Simulation summary

Formula  Symmetry  Case  Method  Result
antimony trisulfide (Sb2S3)  -  two-dimensional (2D) nanosheet, +1.6% uniaxial strain along the shortest lattice vector  PET-OMAD-S (machine-learned potential)  E_strained − E_unstrained 1.085 meV per atom; uniaxial membrane stress (negative in compression) 0.804 N/m
W2Zr  Fd-3m, No. 227  under uniaxial strain of +1.2% in the [111] direction  EAM (force field)  E_strained − E_unstrained 2.157 meV per atom; applied uniaxial stress (σ > 0 for tension) 3.103 GPa